[MACE-MPA-0 (machine-learned potential)] CoRh5 in P-3m1, biaxially strained by +0.5% in the (0001) plane: strain energy Es = 1.206 meV atom⁻¹, mean in-plane stress σ∥ (positive = tensile) = 2.763 GPa